Calculated properties

PBE predicts that ordered In0.8Al0.2P in R3m (-2% biaxial strain in the (0001) plane) has a unit-cell edge length a of 4.062 angstrom, a unit cell dimension c of 51.40 angstrom, a volumetric mass density of 4.348 g/cc, a nearest-neighbor distance averaged over all atoms of 2.489 angstrom, a shortest In nearest-neighbour distance of 2.528 angstrom and a maximum first-shell In–neighbour separation r_max of 2.584 angstrom.
PET-MAD-S 1.6 (machine-learned potential) predicts that ordered W0.75Mo0.25O3 in Amm2 (-2.4% uniaxial strain along [010]) has a V/N of 14 Å³ per atom.
PBEsol predicts that an atomically thin sheet of ordered TaSe1.5S0.5 (remark: doubtful) has an electronic DOS in a window of about ±0.2 eV centered on the Fermi energy of 0.444 states/eV per atom.
PBEsol gives GeMg2N4Si in Pc (at 10 GPa) an εs of 8.